crystal & system & functional & remark & Bader charge of Hf (ground state) [e] & Bader charge of Hf (with the core hole, counting its charge) [e] \\
\hline
amorphous HfO$_{2}$ with 6.7 F atoms/nm² & surface Hf atom (bonded to 3 O and 3 F, and to As of the adsorbate; 2.7 Å below the adsorbate-free surface's top heavy atom) beside intact adsorbed AsH3, coverage 0.84 per nm² & r2SCAN on r2SCAN+rVV10 geometries & one small patch, and a learned potential made the glass; the surface is metastable, as it has a lower form; a bond of the surface opens & 2.63 & 2.75 \\